Task: estimate the HSE06@PBE result for ordered GaP₀.₆₂₅As₀.₃₇₅ in No. 6.
Answer: calculated E_gap 1.61 eV

Q: What does GW (G0W0@PBEsol) give for aluminum nitride (AlN) (at p = 3 GPa)?
A: The calculated E_gap is 5.75 eV.
In the lab, AlN (2H, P63mc) at ambient pressure shows a band gap of 6.2 eV (direct).

Task: estimate the HSE06@PBE result for S1 Se1 Te2 Zn4 in No. 156.
Answer: calculated E_gap 1.12 eV

Q: What does LDA give for Co4Pt3Pd in Pmmm (at 16 GPa)?
A: The calculated E_gap is 0.00 eV.

Q: What does RPBE give for Co2 Ru1 Si1 in No. 225?
A: The calculated E_gap is 0.00 eV.

Q: What does GGA-PBEsol give for Co1 Mn1 Ni1 Pd1 in No. 25 (+4.5% biaxial strain in (001), no Poisson relaxation)?
A: The calculated E_gap is 0.00 eV.

Q: What does GGA-PBE give for BiPO2Se2 in Cmmm?
A: The calculated E_gap is 0.00 eV.

Q: What does HSEsol give for KAl2TaO6 in P4mm?
A: The calculated E_gap is 1.63 eV.

Q: What does HSE06@PBE give for a 2D sheet of Cl4 F2 Zr3?
A: The calculated E_gap is 1.70 eV.

Task: estimate the PBE+D3(BJ) result for Al1 As3 B2 in No. 187 (at p = 4 GPa).
Answer: calculated E_gap 0.00 eV

Q: What does HSE06 give for Cl6 Cu1 K3 Na1 in No. 166 (remark: doubtful: the run may have ended in a false, metastable or unconverged electronic or spin state)?
A: The calculated E_gap is 0.00 eV.

Q: What does HSE06 give for TiZr3O8 in I4/mmm?
A: The calculated E_gap is 3.31 eV.